Formula, System, Method, Remark, Shortest distance from the molecule's H to the surface's W [angstrom], Adsorbate net charge from Bader analysis [e]
amorphous HfO2 slab (OH density 6.7 nm⁻²) after WCl5 → WCl4(ads) + Cl(ads), "H2 adsorbed, 1.19 nm² periodic slab model", r2SCAN+rVV10, one patch of a glass that a learned potential made, 2.89, 0.01